- AgAuGa<sub>2</sub>Se<sub>4</sub> [I-4, #82], uniaxially strained by +0.75% along [100]: PBEsol energy relative to the unstrained cell 0.141 meV/atom, uniaxial stress, positive in tension 0.265 GPa
- TaMoSi2C4 [P3m1], P3m1 order with 10% unlike pairs: revTPSS (remark: doubtful: it includes the strain energy of another functional's geometry) energy relative to the P3m1 order with 20% unlike pairs 16.01 meV/atom
- Y<sub>3</sub>Cu<sub>4</sub>Ge<sub>4</sub> [Immm, #71], uniaxially strained by +3% along [001]: PBEsol (remark: doubtful: the average over energy may be far from the value at the Fermi level itself, and can even change the other way) density of states within about 0.4 eV of the Fermi level 0.230 states/eV per atom
- AgZnGaS<sub>3</sub> [Cm, #8], (001) biaxial strain, ε = -2%: HSE06 calculated band gap 1.97 eV
- GaTlF6 [R-3]: r2SCAN density 6.073 g/cm³, mean distance to the nearest neighbour 1.933 Å, lattice constant a 5.088 Å, lattice constant c 14.20 Å, mean distance from the Ga site to its 6 nearest neighbours 1.898 Å
- HfZn<sub>3</sub>AlGa<sub>2</sub> [C2/m, #12], C2/m ordering, 67% unlike pairs: HSE06 density of states within about 0.4 eV of the Fermi level 0.220 states/eV per atom
- NaCuMnSe<sub>2</sub> [Cm, #8], (001) biaxial strain, ε = -0.8%: PBEsol largest spin moment on one atom 3.797 μB, energy relative to the unstrained cell 0.845 meV/atom, mean in-plane stress, positive in tension -0.805 GPa
- CdGeI4 [C2/m]: r²SCAN+rVV10 shear modulus (Hill average) 9.23 GPa, Young's modulus (Hill average) 23.60 GPa, Poisson's ratio (Hill average) 0.278